Simulation summary

| Formula | Symmetry | Case | Theory | Remark | Result |
|---|---|---|---|---|---|
| RhGa$_{2}$In | I$\bar{4}$m2 | - | MACE-MPA-0 (machine-learned potential) | - | formation energy -0.16 eV per atom |
| CoPdB$_{2}$ | Amm2 | - | GGA-PBEsol | - | transverse speed of sound in a polycrystal 3.317 km/s; elastic Debye temperature 535.4 K |
| Cd$_{2}$AlNO$_{2}$ | Cmc2$_{1}$ | - | MS1 | - | mean electron effective mass 0.26 electron masses |
| ZrSe$_{2}$ | R3m | - | vdW-DF2 | - | volume 28.5 Å³ per atom |
| 1T-TaS$_{2}$ | - | biaxially strained by +1.2% in the (0001) plane | rVV10 | - | density of states within about 0.2 eV of the Fermi level 0.595 states/eV per atom; mean Fermi velocity 4.638 10⁵ m/s; energy relative to the unstrained cell 3.338 meV/atom; mean in-plane stress, positive in tension 2.087 GPa |
| PtSi4C4Sn | P3m1 | +1% biaxial strain in the (11-20) plane | r2SCAN meta-GGA | - | lowest optical phonon at the zone centre (negative if imaginary) 54.48 cm⁻¹ |
| Hf4PbGe | I422 | - | MACE-MPA-0 (machine-learned potential) | - | lowest optical phonon at the zone centre (negative if imaginary) 48.07 cm⁻¹ |
| MgBeZn$_{2}$Te$_{4}$ | R3m | (10$\bar{1}$0) in-plane biaxial strain of -2.4%, no out-of-plane cell relaxation | MACE-MPA-0 (machine-learned potential) | - | lowest optical phonon at the zone centre (negative if imaginary) 28.07 cm⁻¹ |
| Sr2ZnGa3Al4 | P-4m2 | - | AM05 | - | formation energy -0.32 eV per atom |
| Cd$_{3}$Pt$_{4}$Zn | I4/mmm | - | GGA-PBEsol | without LO-TO splitting | highest zone-center phonon frequency 194 cm⁻¹ |
| V$_{5}$Pd | P4/mmm | - | r2SCAN meta-GGA | - | lowest optical phonon at the zone centre (negative if imaginary) 66.54 cm⁻¹ |
| InAlP$_{2}$ | P3m1 | under an applied pressure of 2 GPa | PET-OMat-S+D3(BJ) (machine-learned potential) | without LO-TO splitting | highest zone-center phonon frequency 433 cm⁻¹ |